Simulation summary

r²SCAN gives Cu2TlSe2 (I4/mmm) (+1.5% uniaxial strain along [100]) a volume of 21 Å³ per atom.
GFN1-xTB (tight binding) predicts that SnSiGe2 (P3m1) (+2.4% uniaxial strain along [11-20]) has a volume of 26 Å³ per atom.
r²SCAN+rVV10 predicts that TaMoN2Cl2 (P-6m2) has a density of states within about 0.2 eV of the Fermi level of 0.459 states/eV per atom.
TPSS predicts that Hf3ZrN4 (Imm2) (+2% uniaxial strain along [010], other dimensions held) has a theoretical band gap of 0.0 eV.
PBE+D3(BJ) gives AlCl3 (C2/m) a lowest optical phonon at the zone centre (negative if imaginary) of 113.8 cm⁻¹, a mean electronic relative permittivity of 3.107 and a long-wavelength refractive index (mean over directions) of 1.763. Experimentally, it has a refractive index of 1.56 (at 589 nm).
PBE+U gives Mn2GeO4 (P2_12_12_1) a largest spin moment on one atom of 4.630 μB.
MACE-MPA-0 (machine-learned potential) gives ordered MgSn0.5Ge0.5O3 (Cm) (ε_biax = +0.8% in the (100) plane) a volume of 12 Å³ per atom.
PW91 predicts that Zn3InGaO6 (R3m) (under uniaxial strain of +3% in the [0001] direction) has a hole mass (harmonic mean over directions) of 0.891 m_e.